DFT results

Within r2SCAN, Ca4 Ga2 In5 (space group P2/m, No. 10) is found to have a width of hyperbolic range of 0.00 eV and a mean interband ε2 from 800 to 2500 nm of 41.

Cu1 In1 Se4 Sn1 (space group Imma, No. 74) was studied in r²SCAN+rVV10, where its elastic constant (C11) equals 109 GPa, its elastic constant (C12) equals 34.4 GPa, its elastic constant (C13) equals 58.0 GPa, its elastic constant (C22) equals 116 GPa, its elastic constant (C23) equals 59.5 GPa and its elastic constant (C33) equals 87.8 GPa.

Within r²SCAN shifted to the HSE06 gap, Cu1 O7 P2 Zn1 (space group P-1, No. 2) is found to have a refractive index at 589 nm (nearly perpendicular to the ab plane) of 1.64, a refractive index at 589 nm (at 8° from a) of 1.74 and a refractive index at 589 nm (at 3° from b) of 1.74.

Within r2SCAN, Ba2 Bi1 O5 Zn1 (space group Cmc21, No. 36) is found to have a quadrupole coupling size (Zn) of 32.5 MHz and a highest NQR line (Zn) of 9.69 MHz.